{"formula": "alpha-quartz SiO2", "sg": "P3221", "case": "As on Si's site next to B on Si's site, charge +1, spin 1/2, about C1 symmetry, nucleus: B with 4 O at 1.38 to 1.51 Å, part of the defect, 1.49 Å from the atom with the most spin", "xc": "DD-PBE0 on HSE06 geometries", "remark": "HSE06, which gave the structure, may spread the hole too far", "¹¹B isotropic HFCC [MHz]": -24.9, "axial part b of the boron-11 hyperfine tensor (where A∥ = a + 2b) [MHz]": -2.60, "CQ(¹¹B) [MHz]": -1.25, "local spin population from Voronoi analysis [electrons]": -0.022}
{"formula": "surface reaction AlH3Br(ads) + TaBr4(ads) → TaHBr4(ads) + AlH2Br(ads) on Al-terminated Al3Ta(110)", "xc": "RPBE//rev-vdW-DF2", "remark": "this method puts whole depositions too far uphill", "reaction energy with each species adsorbed separately [eV]": -0.01}
{"formula": "gas-phase dissociative ionization e⁻ + MgCl(OEt) → MgCl + OEt⁺ (rearranged) + 2 e⁻", "xc": "r2SCAN-D4//ωB97X-D3(BJ)", "remark": "not checked against measurements", "0 K thermochemical limit for the reaction [eV]": 10.18}
{"formula": "gas-phase dissociative electron attachment e⁻ + GeH2(OMe)2 → GeH(OMe)2⁻ + H", "xc": "PBE0-D3(BJ)//ωB97X-D3(BJ)", "remark": "not checked against measurements", "0 K thermochemical limit for the reaction [eV]": 1.33}
{"formula": "α-Al2O3", "case": "pair made of the hydrogen interstitial and substitutional nitrogen on the oxygen site, charge 0, C1 symmetry, local vibrational mode: the 3rd highest of 3, a bend or wag of H across its bond to N", "xc": "r2SCAN", "harmonic wavenumber shift Δν for ¹⁵N-for-¹⁴N substitution at the defect's nitrogen atom [cm^-1]": -8.5}
{"formula": "substitutional Cl_O in the a-HfO2-based stack between TiN(001) electrodes, O excess 5.2 nm⁻²", "case": "2.3 Å from the electrode's outer plane at interface 1, at a site bonded to 1 Hf + 1 Ti, 8.6×10¹³ per cm²", "xc": "LAK", "remark": "one site in one model; only its sign was checked against measurements", "change in the barrier to electrons at the gate electrode (positive when the effective work function goes up) [eV]": -0.04}
{"formula": "Ge–Si bond cleavage in GeH2(OH)-SiH3 (a cluster model of SiGe) by F⁻ in aqueous solution", "case": "3 further explicit waters, etchant at 1 mol/L, associative path", "xc": "ωB97M-V/SMD//B3LYP-D4", "remark": "this method missed its lab check; ωB97M-V's barriers for Ge and SiGe are far above those from measured etch rates", "maximum Gibbs energy rise from the reactants or any minimum to a later transition state at 25 °C [kJ mol⁻¹]": 136.4, "log10 of the reaction rate per bond in 1/s from the Eyring equation at 25 °C with 1 M etchant": -11.1, "log10 of the bimolecular Eyring rate constant per bond (L mol⁻¹ s⁻¹, 25 °C, dilute limit)": -11.1}
{"formula": "polar orthorhombic (Pca21) Hf0.5Zr0.5O2 with Y on 3.12% of the cation sites and H on 1.56% of the anion sites", "case": "stress-free, one quasi-random Zr16Hf15YO63H cell", "xc": "PBEsol", "remark": "not checked against measurements", "polycrystalline bulk modulus in the Hill approximation [GPa]": 212, "shear modulus (Voigt–Reuss–Hill average) [GPa]": 105}
{"formula": "β-Si3N4 (0001) with surface densities of 6.0 nm⁻² for NH2 and 6.0 nm⁻² for NH", "case": "surface N atom (bonded to H and Si, and to Ta of the adsorbate; donating an H bond to N; 0.1 Å above the adsorbate-free surface's top heavy atom) beside intact adsorbed TaCl5, coverage 0.67 per nm²", "xc": "r2SCAN+rVV10", "remark": "a bond of the surface opens", "N-H bond distance [Å]": 1.03, "N-Si bond distance [Å]": 1.74, "surface–adsorbate N–Ta bond length [Å]": 2.01, "d(H···N) of the donated H-bond [Å]": 1.97}
{"formula": "Me-amd adsorbed on Si-terminated CoSi2(111)", "case": "Me-amd: N,N'-dimethylacetamidinate", "xc": "optB88-vdW//rev-vdW-DF2", "remark": "the same calculation in rev-vdW-DF2 missed its lab check", "formation energy taking CH4(g), NH3(g) and H2(g) as reference states [eV]": 2.93}
{"formula": "w-AlN:Lu with Lu at 8.33% of cation sites", "case": "(0001) film at -1% biaxial strain, one quasi-random Al44Lu4N48 cell, single domain", "xc": "PBEsol", "remark": "the same calculation in r2SCAN+rVV10 missed its lab check", "piezoelectric charge constant d33,f of a clamped film, perpendicular to the film plane [pm/V]": 4.72}
{"formula": "free-standing (100) slab of antipolar orthorhombic (Pbca) HfO2 with 12 cation layers", "case": "indexed on a 10.0 × 5.2 × 5.0 Å cell, bare", "xc": "r2SCAN on r2SCAN+rVV10 geometries", "remark": "not checked against measurements", "specific surface energy (mean of both faces) [J/m2]": 2.11, "energy with respect to the bulk monoclinic (P21/c) phase [meV per cation]": 333.0, "E_rel of the parent crystal (reference: bulk monoclinic P21/c) [meV per cation]": 44.1, "magnitude of the vacuum potential step across the slab [eV]": 0.00}
{"formula": "Pb-doped polar orthorhombic ZrO2 (Pca2₁) with Pb on 9.38% of cation sites and charge-compensating vacancies on 4.69% of O sites", "case": "stress-free, one quasi-random Zr29Pb3O61 cell, uniform polarization reversal with oxygen crossing the cation planes, through Pbcm", "xc": "PBEsol", "remark": "the same calculation in r2SCAN+rVV10 missed its lab check; real films switch at far lower fields", "intrinsic coercive field for forward switching, from the steepest slope of the energy path [MV/cm]": 12.9, "Ec,int from the path's maximum slope, backward direction [MV/cm]": 14.2}
{"formula": "surface reaction O3_ads → O2_ads + O_ads on Rh(111) with 4.0 × 10¹⁴ cm⁻² of preadsorbed Cl", "case": "1.01 nm² cell", "xc": "r2SCAN+rVV10//rev-vdW-DF2", "remark": "the same calculation in rev-vdW-DF2 missed its lab check on clean surfaces' barriers; an adsorbed state may be short-lived; it may split as it lands; a stray imaginary mode, so a lower structure may lie near; no saddle was found on the path; the slab's lower magnetic state isn't used", "proposed-path barrier height above the adsorbed initial state [eV]": 0.09}
{"formula": "Ca-Ge co-doped wurtzite AlN with 8.33% Ca and 8.33% Ge on the cation sites", "case": "stress-free, one quasi-random Al40Ca4Ge4N48 cell, lowest unconstrained path found for polarization reversal in 48 formula units", "xc": "LDA", "remark": "not checked against measurements", "polarisation switching barrier [meV per formula unit]": 79.4}
{"formula": "low-density a-InGaZnO4 model with ρ = 5.24 g·cm⁻³", "case": "Ga atom (bonded to 5 O at 1.83 to 2.04 Å), defect-free, quenched sample 3", "xc": "LAK on r2SCAN geometries", "remark": "such values missed their lab check; a learned potential made the glass", "⁷¹Ga C_Q [MHz]": -25.4}
{"formula": "near-interfacial oxygen vacancy in the Al2O3/GaN(0001) system", "case": "1.1 Å into the amorphous Al2O3 from interface 2, the N face, (000-1), of GaN against Al2O3, total charge 0, reaction: among the atoms of the O vacancy + H2, a step that breaks O-Al, Al-O, Al-Al, Al-H and O-H and forms Al-O, Al-H, Al-H, Al-O, Al-H, Al-O and Al-H", "xc": "HSE06", "remark": "one path at one site in one model; a more direct path may be much lower; the start differs between HSE06 and r2SCAN; not checked against measurements", "energy barrier from the initial state to the transition state [eV]": 0.59}
{"formula": "amorphous indium gallium oxide with an atomic In:Ga ratio of 1:5", "case": "O atom (bonded to 4 Ga; to 3 Ga without the defect; 2.48 Å from the defect) at an O vacancy (charge 0; the missing O was bonded to 3 Ga; nearest metals Ga at 1.4 Å, Ga at 1.5 Å, Ga at 2.3 Å, Ga at 2.7 Å and Ga at 3.4 Å)", "xc": "r2SCAN", "remark": "such values missed their lab check; a learned potential made the glass; includes a lasting rearrangement of the glass", "¹⁷O quadrupole coupling constant (C_Q) [MHz]": -3.79, "ηQ": 0.61}
{"formula": "clean (001)-oriented C54 TiSi2 surface", "case": "C atom (bonded to 2 H and 2 C) of intact adsorbed EtCOOH, coverage 0.64 per nm²", "xc": "r2SCAN ΔSCF on r2SCAN+rVV10 geometries", "remark": "not checked against measurements; the thin slab distorts; the surface is metastable, as it has a lower form; a bond of the surface opens", "core-level C 1s binding-energy shift (relative to C bonded to 2 H and 2 C in gaseous EtCOOH, after adding the adsorbate-free surface's work function) [eV]": -1.97, "initial-state part of the C 1s shift (relative to C bonded to 2 H and 2 C in gaseous EtCOOH, after adding the adsorbate-free surface's work function) [eV]": 0.14, "final-state (screening) part of the C 1s shift (relative to C bonded to 2 H and 2 C in gaseous EtCOOH, after adding the adsorbate-free surface's work function) [eV]": -2.11}
{"formula": "Si-C cleavage by HF2⁻(aq) in Si(OH)3-CH2SiH3 (cluster model for SiC or SiCO)", "case": "4 further explicit waters, etchant at 1 mol/L, associative path", "xc": "LC-ωPBE-D3(BJ)/SMD//B3LYP-D4", "remark": "this method missed its lab check; the change with temperature is unreliable", "log10 of the reaction rate per bond in 1/s from the Eyring equation at 80 °C with 1 M etchant": -11.7}
{"formula": "dissociative electron attachment to gas-phase Ru(NH2)3 producing Ru(NH2)2⁻ and NH2", "xc": "ωB97M-V//ωB97X-D3(BJ)", "remark": "not checked against measurements; a structure keeps a stray imaginary mode", "0 K thermochemical limit for the reaction [eV]": 2.08}
{"formula": "c-In2O3", "case": "oxygen–indium divacancy, charge 0, spin 1/2, on the In site with 6 O at a mean 2.19 Å, about C1 symmetry", "xc": "HSE06", "remark": "this charge is never the stable one", "N↑ − N↓ summed over all In atoms [electrons]": -0.02, "N↑ − N↓ summed over all O atoms [electrons]": 1.02}
{"formula": "isolated neutral V–Rh diatomic system", "case": "lowest electronic state found, relative to the separate atoms", "xc": "scalar-relativistic LDA", "remark": "not checked against measurements", "interatomic potential at 1.2 Å [eV]": 30.97, "interatomic potential at 1.3 Å [eV]": 14.91, "interatomic potential at 1.4 Å [eV]": 5.259, "interatomic potential at 1.5 Å [eV]": -0.367, "interatomic potential at 1.6 Å [eV]": -3.521, "interatomic potential at 1.8 Å [eV]": -5.888}
{"formula": "bare Ru(0001) surface", "case": "reaction Ru(dmbd)(CO)3 → Ru(dmbd)(CO)2* + CO* (Ru(dmbd)(CO)3 = tricarbonyl(2,3-dimethylbutadiene)ruthenium) at a full inhibitor layer of butylphosphonic acid (bound by BuPO3H2 → PC4H10O3* + ½ H2; 5.7 per nm²), less one molecule per cell,, 1.57 nm² cell", "xc": "optB88-vdW//r2SCAN+rVV10", "remark": "not checked against measurements; the reference layer relaxed to a lower form; the top may be a constrained point on the way into the layer", "ΔETS (vs. separated reactants) [eV]": 2.38}
{"formula": "the reaction AlH2(dmap)* → AlH2* + dmap* on Cu(111)", "case": "dmap: 1-dimethylamino-2-propoxide", "xc": "rev-vdW-DF2", "remark": "this method missed its lab check; only an estimate, as no saddle converged; further bonds break past the saddle", "energy barrier for the surface reaction from the adsorbed initial state [eV]": 2.02, "transition-state energy referenced to the vapor-phase reactant [eV]": 0.38}
{"formula": "Ta", "sg": "Im-3m, #229", "case": "vacancy, in the lowest form on its migration path", "xc": "PBEsol", "remark": "this method missed its lab check", "Ω_rel [Å3]": -7.8}
{"formula": "LuNiGe", "sg": "Pnma", "case": "r2SCAN structure, axes b < a < c", "xc": "PBEsol", "ρ₀λ product along a (constant mean free path approximation) [×10⁻¹⁶ Ω m²]": 18.5, "ρ₀λ product along b (constant mean free path approximation) [×10⁻¹⁶ Ω m²]": 10.8, "(ρ₀λ)_c, constant mean free path [×10⁻¹⁶ Ω m²]": 24.2, "ρ×λ figure of merit (constant mean free path, from the isotropic average of the conductivity tensor) [×10⁻¹⁶ Ω m²]": 15.9}
{"formula": "gas-phase reaction Si(CH3)2(N(CH3)2)2 + Si(O)(OSiH3)3 → Si(CH2)(CH3)(N(CH3)2)2 + Si(OH)(OSiH3)3", "case": "second reactant: a molecular model of a non-bridging oxygen, which is an Si-O radical; surface modeled: silica", "xc": "ωB97X-D3(BJ)", "298 K reaction entropy at 1 bar [J/(mol K)]": 2.5, "zero-point vibrational energy contribution to the heat of reaction [kJ mol⁻¹]": -4.4}
{"formula": "4H-SiC", "sg": "P6_3mc, #186", "case": "iridium interstitial, net spin 1 μB at charge 0 and 0 μB at charge -1", "xc": "HSE06", "remark": "such barriers missed their lab check, and real ones can be far lower", "ΔEb for electron capture, q = 0 (classical, from potential energy curves along the configuration coordinate) [eV]": 0.28, "activation barrier for capture of an electron at charge 0, Marcus model [eV]": 0.18, "Marcus-theory energy barrier to hole capture, initial charge -1 [eV]": 0.97}
{"formula": "isolated neutral Be–Au diatomic system", "case": "lowest electronic state found, relative to the separate atoms", "xc": "scalar-relativistic r2SCAN", "remark": "not checked against measurements", "interatomic potential at 0.45 Å [eV]": 701.3, "interatomic potential at 0.5 Å [eV]": 514.9, "interatomic potential at 0.6 Å [eV]": 294.2, "interatomic potential at 0.7 Å [eV]": 176.6, "interatomic potential at 0.8 Å [eV]": 108.3, "interatomic potential at 0.9 Å [eV]": 65.90}
{"formula": "amorphous gallium zinc oxide with an atomic Ga:Zn ratio of 1:5", "case": "Zn atom (bonded to 4 O; 3.38 Å from the defect) at an O vacancy (charge 0; the missing O was bonded to 2 Ga and 1 Zn; nearest metals Ga at 1.4 Å, Ga at 1.6 Å, Zn at 1.7 Å, Zn at 3.3 Å and Zn at 3.4 Å)", "xc": "r2SCAN", "remark": "such values missed their lab check; a learned potential made the glass", "nuclear quadrupole coupling constant C_Q of ⁶⁷Zn [MHz]": 15.4, "ηQ": 0.54}
{"formula": "gas-phase reaction TiBr4 + H2S → TiBr3(SH) + HBr", "xc": "CCSD(T)//PBE0-D3(BJ)", "remark": "not checked against measurements", "reaction enthalpy change, ΔH_rxn (298 K) [kJ mol⁻¹]": 54.6}